Computed values

pristine (101̄0) face of AlN, ordered monolayer of the thiol C7H8S (R-SH → RS* + H*, R = benzyl, H* on a surface anion), surface density 4.32 molecules per nm², 2 in each cell by rev-vdW-DF2 (remark: not checked against measurements) => monolayer formation energy per molecule from the uncoated substrate and the vapor (negative values favorable) -3.32 eV, ΔE_rxn per unit area (vs uncoated surface + gas, negative if exothermic) -14.4 eV/nm²
clean Pt(111), ordered monolayer of the carboxylic acid C5H10O2 (R-COOH → RCOO* + ½ H2, R = butyl), surface density 3.75 molecules per nm², 1 in each cell by BEEF-vdW on rev-vdW-DF2 geometries (remark: not checked against measurements) => monolayer formation energy per molecule from the uncoated substrate and the vapor (negative values favorable) -0.08 eV, bare-surface work function Φ_0 5.92 eV
bare β-Mo2N(001), ordered monolayer of the carboxylic acid C5H10O2 (R-COOH → RCOO* + ½ H2, R = butyl), 5.54 molecules per nm², 1 per cell by r²SCAN+rVV10 on rev-vdW-DF2 geometries (remark: not checked against measurements; r2SCAN+rVV10's magnetism here may be an artefact; the uncoated surface has a lower, rebuilt form) => monolayer formation energy per molecule from the uncoated substrate and the vapor (negative values favorable) -2.90 eV
pristine (110) face of RuO₂, ordered monolayer of the phosphonic acid C8H19O3P (R-PO(OH)2 → RPO3H* + H*, R = octyl, H* on a surface anion), surface density 2.55 molecules per nm², 1 in each cell by r²SCAN+rVV10 on rev-vdW-DF2 geometries (remark: not checked against measurements; r2SCAN+rVV10's magnetism here may be an artefact; without spin, though the layer may be magnetic) => monolayer formation energy per molecule from the uncoated substrate and the vapor (negative values favorable) -4.41 eV
bare GaN(10-10), ordered monolayer of the thiol C4H10S (R-SH → RS* + H*, R = butyl, H* on a surface anion), 4.06 molecules per nm², 2 per cell by r²SCAN+rVV10 on rev-vdW-DF2 geometries (remark: not checked against measurements) => monolayer formation energy per molecule from the uncoated substrate and the vapor (negative values favorable) -3.16 eV
clean Ta(110), ordered monolayer of the phosphonic acid C6H2F5O3P (R-PO(OH)2 → RPO3H* + ½ H2, R = pentafluorophenyl), surface density 3.26 molecules per nm², 2 in each cell by optB88-vdW on rev-vdW-DF2 geometries (remark: not checked against measurements) => monolayer formation energy per molecule from the uncoated substrate and the vapor (negative values favorable) -3.86 eV
clean Cu(110), ordered monolayer of the carboxylic acid C5H10O2 (R-COOH → RCOO* + ½ H2, R = butyl), surface density 4.46 molecules per nm², 2 in each cell by r²SCAN+rVV10 on rev-vdW-DF2 geometries (remark: not checked against measurements; a thicker slab binds a little more weakly) => monolayer formation energy per molecule from the uncoated substrate and the vapor (negative values favorable) -1.70 eV
clean Co(0001), ordered monolayer of the alcohol C10H5F17O (R-OH → RO* + ½ H2, R = 1H,1H,2H,2H-perfluorodecyl), surface density 3.17 molecules per nm², 1 in each cell by BEEF-vdW on rev-vdW-DF2 geometries (remark: not checked against measurements) => monolayer formation energy per molecule from the uncoated substrate and the vapor (negative values favorable) -1.18 eV, bare-surface work function Φ_0 5.14 eV
clean Rh(111), ordered monolayer of the thiol C12H10S (R-SH → RS* + ½ H2, R = biphenyl-4-yl), surface density 4.6 molecules per nm², 2 in each cell by rev-vdW-DF2 (remark: not checked against measurements) => monolayer formation energy per molecule from the uncoated substrate and the vapor (negative values favorable) -2.36 eV, ΔE_rxn per unit area (vs uncoated surface + gas, negative if exothermic) -10.8 eV/nm², bare-surface work function Φ_0 5.46 eV
adsorbate-free wurtzite-structure ZnO(101̄0), ordered monolayer of the carboxylic acid C3H6O2 (R-COOH → RCOO* + H*, R = ethyl, H* on a surface anion), surface density 2.98 molecules per nm², 1 in each cell by rev-vdW-DF2 (remark: not checked against measurements) => monolayer formation energy per molecule from the uncoated substrate and the vapor (negative values favorable) -2.42 eV, ΔE_rxn per unit area (vs uncoated surface + gas, negative if exothermic) -7.2 eV/nm²
bare rutile TiO₂(110), ordered monolayer of the phosphonic acid C11H25O3P (R-PO(OH)2 → RPO3H* + H*, R = undecyl, H* on a surface anion), surface density 2.61 molecules per nm², 1 in each cell by r²SCAN+rVV10 on rev-vdW-DF2 geometries (remark: not checked against measurements; sensitive to the slab's thickness) => monolayer formation energy per molecule from the uncoated substrate and the vapor (negative values favorable) -3.68 eV
clean Al(111), ordered monolayer of the phosphonic acid C4H11O3P (R-PO(OH)2 → RPO3* + H2, R = butyl), surface density 4.84 molecules per nm², 1 in each cell by BEEF-vdW on rev-vdW-DF2 geometries (remark: not checked against measurements; a thicker slab binds a little more weakly; the molecules pull a cation off the surface, and may etch it) => monolayer formation energy per molecule from the uncoated substrate and the vapor (negative values favorable) -3.91 eV
bare tetragonal SrTiO3(001), TiO2-ended, ordered monolayer of the phosphonic acid C12H27O3P (R-PO(OH)2 → RPO3H* + H*, R = dodecyl, H* on a surface anion), surface density 4.95 molecules per nm², 3 in each cell by rev-vdW-DF2 (remark: not checked against measurements; a proton has passed between the heads, so the equation gives their average form) => monolayer formation energy per molecule from the uncoated substrate and the vapor (negative values favorable) -3.39 eV, ΔE_rxn per unit area (vs uncoated surface + gas, negative if exothermic) -16.8 eV/nm²
4H-SiC(0001), with one OH on each top Si atom, ordered monolayer of the silanetriol C2H8O3Si (O-H* + R-Si(OH)3 → O-Si(OH)2R* + H2O, R = ethyl), surface density 4.07 molecules per nm², 1 in each cell by optB88-vdW on rev-vdW-DF2 geometries (remark: not checked against measurements; on the hexagonally stacked one of this polytype's two terraces; the silanes aren't cross-linked) => monolayer formation energy per molecule from the uncoated substrate and the vapor (negative values favorable) -0.66 eV
pristine (110) face of RuAl, ordered monolayer of the thiol C6H5F9S (R-SH → RS* + ½ H2, R = 1H,1H,2H,2H-perfluorohexyl), surface density 3.19 molecules per nm², 2 in each cell by r²SCAN+rVV10 on rev-vdW-DF2 geometries (remark: not checked against measurements; r2SCAN+rVV10's magnetism here may be an artefact) => monolayer formation energy per molecule from the uncoated substrate and the vapor (negative values favorable) -2.86 eV, bare-surface work function Φ_0 4.82 eV
clean Mo(110), ordered monolayer of the sulfonic acid C10H5F17O3S (R-SO3H → RSO3* + ½ H2, R = 1H,1H,2H,2H-perfluorodecyl), surface density 2.38 molecules per nm², 1 in each cell by r²SCAN+rVV10 on rev-vdW-DF2 geometries (remark: not checked against measurements) => monolayer formation energy per molecule from the uncoated substrate and the vapor (negative values favorable) -3.44 eV, bare-surface work function Φ_0 4.76 eV
clean Ni(111), ordered monolayer of the carboxylic acid C7H5F9O2 (R-COOH → RCOO* + ½ H2, R = 1H,1H,2H,2H-perfluorohexyl), surface density 3.21 molecules per nm², 1 in each cell by rev-vdW-DF2 (remark: not checked against measurements) => monolayer formation energy per molecule from the uncoated substrate and the vapor (negative values favorable) -1.23 eV, ΔE_rxn per unit area (vs uncoated surface + gas, negative if exothermic) -4.0 eV/nm², bare-surface work function Φ_0 5.36 eV
clean Ag(111), ordered monolayer of the carboxylic acid C7H6O2 (R-COOH → RCOO* + ½ H2, R = phenyl), surface density 3.97 molecules per nm², 2 in each cell by BEEF-vdW on rev-vdW-DF2 geometries (remark: not checked against measurements) => monolayer formation energy per molecule from the uncoated substrate and the vapor (negative values favorable) -0.32 eV, bare-surface work function Φ_0 4.64 eV
pristine (100) face of ZrN, ordered monolayer of the amine C4H11N (R-NH2 → RNH2*, R = butyl), surface density 3.18 molecules per nm², 1 in each cell by r²SCAN+rVV10 on rev-vdW-DF2 geometries (remark: not checked against measurements) => monolayer formation energy per molecule from the uncoated substrate and the vapor (negative values favorable) -1.41 eV, bare-surface work function Φ_0 2.28 eV
bare NiAl(110), ordered monolayer of the carboxylic acid C7H5F9O2 (R-COOH → RCOO* + ½ H2, R = 1H,1H,2H,2H-perfluorohexyl), 2.47 molecules per nm², 2 per cell by r²SCAN+rVV10 on rev-vdW-DF2 geometries (remark: not checked against measurements) => monolayer formation energy per molecule from the uncoated substrate and the vapor (negative values favorable) -1.95 eV, bare-surface work function Φ_0 4.85 eV
bare (0001) surface of θ-TaN ending in an Ta layer, ordered monolayer of the carboxylic acid C5H10O2 (R-COOH → RCOO* + ½ H2, R = butyl), surface density 4.48 molecules per nm², 1 in each cell by BEEF-vdW on rev-vdW-DF2 geometries (remark: not checked against measurements; the uncoated surface has a lower, rebuilt form; a carboxylate has bent over, and binds through its carbon too) => monolayer formation energy per molecule from the uncoated substrate and the vapor (negative values favorable) -2.70 eV
clean Au(111), ordered monolayer of the alcohol C18H38O (R-OH → RO* + ½ H2, R = octadecyl), surface density 5.49 molecules per nm², 2 in each cell by optB88-vdW on rev-vdW-DF2 geometries (remark: not checked against measurements; without the herringbone reconstruction) => monolayer formation energy per molecule from the uncoated substrate and the vapor (negative values favorable) -1.29 eV